Simulation summary

Compound	Space group	System	Theory	Result	expt.
GaBP2	P3m1	-	PBEsol	average volume per atom 16 A^3/atom	-
ordered Mg₀.₅Cd₀.₅Ag	Fm3̄m, no. 225	-	PBEsol	calculated band-gap energy 0.0 eV	-
tetragonal C₂Ca	-	-1.5% [110] uniaxial strain	PW91	energy relative to the unstrained structure 1.267 meV/atom; axial stress under uniaxial loading (tensile positive) -1.549 GPa	-
ordered Mg₀.₅Zn₀.₅Se	P3m1, no. 156	-	PET-MAD-S 1.6+D3(BJ) (machine-learned potential)	lowest ω_opt(Γ) (< 0 if imaginary) 54.70 cm⁻¹	-
GaN₂Y	P4̄m2, no. 115	-	GW (G0W0 from PBE)	calculated lowest direct band-gap energy E_dir 2.604 eV	-
zinc-blende InP	F-43m	+2% biaxial strain in the (111) plane	HSE06@PBE	calculated band-gap energy 1.0 eV	unstrained InP (F-43m): band gap = 1.29 eV (298 K)
NiAs-type AsTi	-	-	PET-OMAD-S (machine-learned potential)	Voigt–Reuss–Hill shear modulus 54.99 GPa; Young's modulus E in the Hill approximation 142.6 GPa; C11 168.8 GPa; C12 57.10 GPa; C13 126.0 GPa; C33 176.3 GPa	-
rock-salt CaTe	Fm3̄m, no. 225	-	rev-vdW-DF2	hole effective mass (harmonic mean over directions) 0.317 m_e	-